Computed values

GLLB-SC gives rhombohedral AlBiO₃ [R3c, #161] (+2.4% [0001] uniaxial strain) an electron effective mass m* of 0.43 m0. PBEsol+D3(BJ) predicts that NaBrF2 [R-3m] has an electron effective mass m* of 0.87 m0. PBE+D3 predicts that ordered Cd₀.₂₅Zn₀.₇₅O [Cm, #8] (+2% biaxial strain parallel to (100), zero out-of-plane strain) has an electron effective mass m* of 0.08 m0. PBEsol predicts that ZnHgCdTe₃ [Imm2, #44] (ε_biax = +3% in the (001) plane) (remark: doubtful: the gap is so narrow that the bands may be inverted) has an electron effective mass m* of 0.02 m0. PBEsol gives WTiO₅ [Pm, #6] (P = 2.5 GPa) (remark: doubtful) an electron effective mass m* of 0.68 m0. PBE gives CuAu-ordered AlInAs2 [P-4m2] (+0.8% uniaxial strain along [110]) an electron effective mass m* of 0.06 m0. AM05+U predicts that lithium zinc antimonide (LiZnSb) [P6₃mc, #186] (-2.4% [010] uniaxial strain) has an electron effective mass m* of 0.32 m0. MS2 predicts that AlScY₂O₆ [P-6m2, #187] (P = 3 GPa) has an electron effective mass m* of 0.89 m0. BLYP gives Nb₂SrSn₃O₉ [P-3m1, #164] (remark: doubtful) an electron effective mass m* of 0.55 m0. r2SCAN gives ordered Mg₀.₅Cd₀.₅Te [P3m1, #156] (ε_biax = -1.5% in the (0001) plane) an electron effective mass m* of 0.15 m0. vdW-DF-cx predicts that Sc₂Ge₂Te₅ [P-3m1, #164] has an electron effective mass m* of 0.50 m0. r2SCAN gives HfZrTi2O8 [C222] an electron effective mass m* of 0.86 m0.